Relaxed structures from a DFT study of the reaction W(CH3)* → W* + CH3* on Si-terminated tetragonal WSi2(112) precovered with 4.8 CH per nm²

They can include metastable forms and reference structures, such as a clean host or a free molecule. Learned potentials proposed many of the starting structures, and made any amorphous part.

A slab (C6H6Si60W24), relaxed in rev-vdW-DF2 with the first 48 atoms held:
96
Lattice="12.8777 0 0 -3.2607 9.6582 0 0 0 25" pbc="T T F"
Si 3.079 3.092 6
Si 9.518 3.092 6
Si -0.154 6.311 6
Si 6.285 6.311 6
Si 3.051 9.531 6
Si 9.49 9.531 6
Si 5.51 2.3 6.67
Si 11.949 2.3 6.67
Si 2.276 5.519 6.67
Si 8.715 5.519 6.67
Si -0.957 8.739 6.67
Si 5.482 8.739 6.67
W 1.479 1.485 7.322
W 7.918 1.485 7.322
W 4.685 4.705 7.322
W 11.124 4.705 7.322
W 1.451 7.924 7.322
W 7.89 7.924 7.322
Si 3.887 0.671 7.973
Si 10.326 0.671 7.973
Si 0.654 3.89 7.973
Si 7.093 3.89 7.973
Si 3.86 7.109 7.973
Si 10.299 7.109 7.973
Si 3.085 3.098 8.643
Si 9.524 3.098 8.643
Si -0.148 6.317 8.643
Si 6.29 6.317 8.643
Si 3.057 9.537 8.643
Si 9.496 9.537 8.643
W 5.493 2.283 9.294
W 11.932 2.283 9.294
W 2.26 5.503 9.294
W 8.699 5.503 9.294
W -0.973 8.722 9.294
W 5.465 8.722 9.294
Si 1.462 1.468 9.946
Si 7.901 1.468 9.946
Si 4.668 4.688 9.946
Si 11.107 4.688 9.946
Si 1.435 7.907 9.946
Si 7.874 7.907 9.946
Si 3.893 0.676 10.616
Si 10.332 0.676 10.616
Si 0.66 3.896 10.616
Si 7.099 3.896 10.616
Si 3.866 7.115 10.616
Si 10.304 7.115 10.616
W 3.084 3.105 11.248
W 6.288 6.301 11.248
W 9.533 3.089 11.332
W 9.492 9.532 11.276
W -0.163 6.331 11.386
W 3.05 9.533 11.402
Si 2.257 5.524 11.943
Si 8.737 5.493 11.874
Si 5.498 2.3 11.952
Si 11.946 2.281 11.978
Si 5.469 8.718 11.964
Si -0.989 8.753 11.953
Si 1.491 1.537 12.503
Si 7.86 7.881 12.519
Si 4.689 4.719 12.559
Si 7.931 1.5 12.715
Si 11.174 4.706 12.748
Si 1.446 7.967 12.753
W 10.357 0.649 13.165
W 3.817 0.781 13.183
W 0.71 3.86 13.164
W 7.113 3.945 13.178
W 3.923 7.047 13.196
W 10.244 7.137 13.213
Si 3.041 3.089 13.898
Si 9.412 3.099 13.929
Si 6.232 6.254 13.9
Si 9.212 9.298 13.938
Si 3.083 9.563 14.038
Si -0.186 6.628 14.095
Si 8.625 5.643 14.332
Si 5.364 2.668 14.49
Si 2.457 5.422 14.464
Si 5.821 8.569 14.514
Si -0.512 2.21 14.62
Si -1.137 9.582 14.772
C 0.684 5.276 14.949
C 5.204 0.926 15.012
C 10.543 2.116 14.99
C -1.266 7.764 15.037
C 4.076 8.393 15.017
C 0.464 0.69 15.285
H 4.987 0.579 16.026
H 10.152 1.806 15.967
H 0.369 5.01 15.963
H -1.659 7.35 15.975
H 3.694 8.157 16.015
H 0.042 0.252 16.212
